DFT results

At the transition-state theory on HSE06-D3(BJ)//r2SCAN+rVV10 level, the etch step (*Si)2(*SiH)Si(OH) + H2O(g) → (*Si)(*SiH)Si(OH)2 + *SiH (H2O breaking the Si-Si back bond) on half-OH, half-H terminated Si(100)-(2×1) surface (one of each per dimer, every OH on the same side of the row) (1.18 nm² surface cell) (remark: r2SCAN+rVV10 missed its lab check on barriers) shows a log10 of the rate of crossing the barrier in s⁻¹ (from the gas at 1 Torr, per free site, 25 °C) of -14.6, a log10 of the rate of crossing the barrier in s⁻¹ (from the gas at 1 Torr, per free site, 250 °C) of -7.6, a log10 of the rate of crossing the barrier in s⁻¹ (from the gas at 1 Torr, per free site, 600 °C) of -3.7, a log10 of the rate constant of crossing the barrier in s⁻¹ (from the adsorbed state, 25 °C) of -14.1, a log10 of the rate constant of crossing the barrier in s⁻¹ (from the adsorbed state, 250 °C) of -2.7 and a log10 of the rate constant of crossing the barrier in s⁻¹ (from the adsorbed state, 600 °C) of 3.3.

According to transition-state theory on HSE06-D3(BJ)//r2SCAN+rVV10 with a CCSD(T) cluster correction, the etch step (*CH2)(*O)2SiF + HF(g) → (*CH2)(*O)SiF2 + *OH (HF breaking the Si-O back bond; CH2 in place of one of the site's O neighbours) on α-cristobalite SiO2(101) with 4.9 single silanols per nm² (1.63 nm² cell) (remark: r2SCAN+rVV10 missed its lab check on barriers) has a log10 of the rate of crossing the barrier in s⁻¹ (from the gas at 1 Torr, per free site, 250 °C) of -8.7, a log10 of the rate of crossing the barrier in s⁻¹ (from the gas at 1 Torr, per free site, 600 °C) of -4.2, a log10 of the rate constant of crossing the barrier in s⁻¹ (from the adsorbed state, 25 °C) of -17.5, a log10 of the rate constant of crossing the barrier in s⁻¹ (from the adsorbed state, 250 °C) of -4.6 and a log10 of the rate constant of crossing the barrier in s⁻¹ (from the adsorbed state, 600 °C) of 2.3.